[DFT-PBEsol] HfSi (Cmmm), on the lattice of TiSi: DOS within ~0.2 eV of EF = 0.314 states/eV per atom
[MACE-MPA-0 (machine-learned potential)] Y₃O₄Cl (P4/mmm): elastic stiffness constant C11 = 184.4 GPa, elastic stiffness constant C12 = 57.83 GPa, elastic stiffness constant C13 = 15.83 GPa, elastic stiffness constant C33 = 66.48 GPa, elastic stiffness constant C44 = -22.93 GPa